First-principles data

Calculations on the Crᵢ–B_Si center in diamond cubic silicon (charge +1, spin 2, about Cs symmetry, nucleus: Si with 4 Si at 2.35 to 2.36 Å, 4.81 Å from the atom with the most spin, mean of 3 alike) with DFT-HSE06 (remark: the isotropic part lacks core polarization) yield a ²⁹Si isotropic hf coupling (Axx + Ayy + Azz)/3 of -5.47 MHz and an anisotropic HF interaction constant b for ²⁹Si (defined by A∥ = a + 2b) of -0.68 MHz.